Simulation summary

SiO2 (P6222), at 9 GPa; CHGNet 0.3.0 (machine-learned potential); ΔH relative to P3121: 85.15 meV/atom